DFT results

Zr₄C₃Si (P6₃/mmc) / DFT-PBEsol / calculated band gap E_g: 0.00 eV
LaAgO2 (R-3m) / HSEsol / calculated band gap E_g: 4.16 eV
Li₅Sn₇ (I4mm) / vdW-DF / calculated band gap E_g: 0.00 eV
M'-LuTaO4 (P2/c), +1% uniaxial strain along [010] / DFT-PBEsol / calculated band gap E_g: 4.02 eV